PBEsol on r2SCAN+rVV10 geometries run on a free-standing (100) film of 6 cation layers cut from polar orthorhombic (Pca21) HfO2, polar axis c, in-plane lattice relaxed, with areas as cut, bare (remark: not checked against measurements) finished: total energy of the corresponding bulk phase relative to the bulk m-phase (P21/c) = 60.0 meV per cation